Q: What does GGA-PBE give for a neutral C-site vacancy in Hf2CN (space group R-3m) (28-atom simulation cell)?
A: The DOS within ~0.4 eV of E_F is 0.251 states/eV per atom.

Task: estimate the BLYP result for TaNb4VN6 (space group P-6).
Answer: E_f -1.3 eV/atom

Task: estimate the GGA-PBE result for YScInN3 (space group I4mm).
Answer: harmonic mean of the directional hole effective masses 0.379 m0, shear modulus (VRH average) 103.3 GPa, polycrystalline Young's modulus (Hill) 257.1 GPa, single-crystal elastic constant C11 330.8 GPa and single-crystal elastic constant C12 66.55 GPa

Q: What does GGA-PBE give for the (110) surface plane of white tin (tin) (4.2 Å thick film)?
A: The surface formation energy is 0.4 J m⁻².
In the lab, Sn (I41/amd) shows a mean surface energy of 0.685 J/m² (at the melting point).

Task: estimate the PET-OMat-S (machine-learned potential) result for the rock salt tin monoselenide (001) surface (space group Fm-3m) (9.0 Å thick film).
Answer: surface formation energy 0.2 J m⁻²

Task: estimate the GGA-PBE result for the (110) surface of NiCu (space group C2/m) (7.2 Å film).
Answer: mean distance to the closest neighbouring atom 2.415 Å, geometric slab thickness excluding atomic radii 6.255 Å and minimum nearest-neighbour distance 2.355 Å

Task: estimate the RPBE result for the LaY2LuO6 (11-20) surface (space group P3m1) (7.4 Å thick film).
Answer: EA 0.7 eV

Q: What does CHGNet 0.3.0+D3(BJ) (machine-learned potential) give for the (0001) surface plane of tin dioxide (SnO2) (space group P3_221) (10.6 Å thick film)?
A: The surface formation energy is 1.0 J m⁻².

Q: What does EAM (force field) give for TiTa2W3 (space group P2/m) (remark: without LO-TO splitting)?
A: The ω_max(Γ) is 275 cm⁻¹.

Q: What does r2SCAN+rVV10 give for GeSb2S2Te2 (space group R3m)?
A: The cell volume per atom is 27 Å³ per atom.

Task: estimate the r²SCAN result for a neutral Te-site vacancy (next to 3 Sc) in ScSbSeTe2 (space group R3m) (-1% biaxial epitaxial strain on (0001) (ordered-phase indexing), 35-atom simulation cell) (remark: doubtful).
Answer: DOS within ~0.4 eV of E_F 0.259 states/eV per atom

Task: estimate the r²SCAN result for BiRuO3 (space group R3c) (remark: doubtful).
Answer: DOS within ~0.4 eV of E_F 0.554 states/eV per atom